SevenNet-l3i5+D3(BJ) (machine-learned potential) run on LuBi₃O₄Br₄ (I4mm) finished: shear modulus (VRH average) = 21.78 GPa, Hill-averaged Young's modulus = 54.85 GPa, highest Γ-point phonon frequency of the simulation cell = 545.3 cm^-1, LuOBr–BiOBr mixing energy (P4/nmm endmembers as reference) = 7.906 meV atom⁻¹, ν_H = 0.259